First-principles data

Crystal  Space group  System  Method  Result
Co₂Ni₂AgAl₅  P2/m  -  SevenNet-l3i5 (machine-learned potential)  shear modulus (VRH average) 38.90 GPa; VRH-averaged elastic modulus E 107.8 GPa; Poisson's ratio from the Hill-averaged bulk and shear moduli 0.386; polycrystalline longitudinal sound velocity 5.795 km/s; transverse acoustic velocity vT in polycrystalline form 2.502 km/s; θD^el 360.0 K
Cs₂BiF₆  Fm3̄m  -  SevenNet-0 (machine-learned potential)  shear modulus (VRH average) 3.40 GPa; VRH-averaged elastic modulus E 9.04 GPa; elastic stiffness c11 13.13 GPa; elastic stiffness c12 6.70 GPa; elastic stiffness c44 3.53 GPa; Poisson's ratio from the Hill-averaged bulk and shear moduli 0.330
SrMnRhAs2  F222  -  MACE-MPA-0 (machine-learned potential)  shear modulus (VRH average) 27.79 GPa; VRH-averaged elastic modulus E 72.94 GPa; Poisson's ratio from the Hill-averaged bulk and shear moduli 0.312; polycrystalline longitudinal sound velocity 3.968 km/s; transverse acoustic velocity vT in polycrystalline form 2.074 km/s; θD^el 253.1 K
Na₂SnCl₄  Cmmm  in the unit cell of Na₂SnBr₄  PET-OMat-S (machine-learned potential)  shear modulus (VRH average) 4.11 GPa; VRH-averaged elastic modulus E 10.34 GPa; Poisson's ratio from the Hill-averaged bulk and shear moduli 0.259; polycrystalline longitudinal sound velocity 2.383 km/s; transverse acoustic velocity vT in polycrystalline form 1.360 km/s; θD^el 140.6 K
In₄GaP₄As  I4̄m2  -  MACE-MPA-0 (machine-learned potential)  shear modulus (VRH average) 28.40 GPa; VRH-averaged elastic modulus E 74.48 GPa; elastic stiffness c11 109.0 GPa; elastic stiffness c12 31.40 GPa; elastic stiffness c13 54.25 GPa; elastic stiffness c33 94.90 GPa
Lu₄ZrAg₅  P4/mmm  -  PET-OMat-S (machine-learned potential)  shear modulus (VRH average) 26.51 GPa; VRH-averaged elastic modulus E 71.18 GPa; elastic stiffness c11 96.52 GPa; elastic stiffness c12 64.40 GPa; elastic stiffness c13 64.72 GPa; elastic stiffness c33 97.92 GPa
Ba2Mg4Si3GeO14  Pm  -  MACE-MPA-0 (machine-learned potential)  shear modulus (VRH average) 31.74 GPa; VRH-averaged elastic modulus E 83.84 GPa; Poisson's ratio from the Hill-averaged bulk and shear moduli 0.321; polycrystalline longitudinal sound velocity 5.863 km/s; transverse acoustic velocity vT in polycrystalline form 3.013 km/s; θD^el 408.3 K
MgZnMo₂P₄  P3̄m1  -  MACE-MPA-0 (machine-learned potential)  shear modulus (VRH average) 44.18 GPa; VRH-averaged elastic modulus E 113.9 GPa; elastic stiffness c11 137.4 GPa; elastic stiffness c12 48.12 GPa; elastic stiffness c13 72.77 GPa; elastic stiffness c33 154.0 GPa